At the r²SCAN on HSE06 geometries level, an Os dopant on an Al site in alpha-Al₂O₃ (charge +1, spin 1, about C1 symmetry, nucleus: O with 3 Al at 1.85 to 2.00 Å and 1 Os at 1.98 Å, 1.98 Å from the atom with the most spin) (remark: not fully relaxed; in a test radical the isotropic part was over 25% off the all-electron value) shows a ¹⁷O isotropic hyperfine coupling constant of -5.65 MHz and an axial component of the ¹⁷O hyperfine tensor, (A∥ − A_iso)/2 of -5.83 MHz.

According to r²SCAN on HSE06 geometries, Al on Hf's site next to Al on Hf's site in HfO2 (Pca21) (charge -1, spin 1/2, about C1 symmetry, nucleus: O with 1 Al at 1.86 Å and 1 Hf at 2.20 Å, with the most spin) (remark: this charge is never the stable one; the electron may be partly the host's own; in a test radical the isotropic part was over 25% off the all-electron value) has a ¹⁷O isotropic hyperfine coupling constant of -89.3 MHz and an axial component of the ¹⁷O hyperfine tensor, (A∥ − A_iso)/2 of -107 MHz.